First-principles data

ωB97X-D3(BJ) predicts that the formation of NiH(SH)Cl$_2$ from NiCl$_2$ and H$_2$S by gas-phase oxidative addition (remark: spin-contaminated; a species has a lower, rearranged form) has a r(S···H) in the product (cleaved bond) of 3.77 Å, a MBO of the broken S–H bond in the product of 0.05, a length of the new nickel–sulfur bond in the reaction product of 2.36 Å, a BO_Mayer(Ni–S) of the new bond in the product of 0.50, a length of the new nickel–hydrogen bond in the reaction product of 1.42 Å and a BO_Mayer(Ni–H) of the new bond in the product of 0.78.